1. bare NiAl(110), ordered monolayer of the thiol C11H22S (R-SH → RS* + ½ H2, R = undec-10-enyl): rev-vdW-DF2 (remark: not checked against measurements; a small difference, which magnifies errors) differential reaction energy per molecule from 3.46 to 4.33 molecules/nm² (negative = favorable) -1.8 eV
2. bare rutile TiO2(110), ordered monolayer of the thiol C11H22S (R-SH → RS* + H*, R = undec-10-enyl, H* on a surface anion): optB88-vdW on rev-vdW-DF2 geometries (remark: not checked against measurements; sensitive to the slab's thickness; a small difference, which magnifies errors; at one density or more, not every molecule is bonded to the surface; at one density or more, protons moved, so the layer isn't quite the equation's product) differential reaction energy per molecule from 3.49 to 5.23 molecules/nm² (negative = favorable) -1.4 eV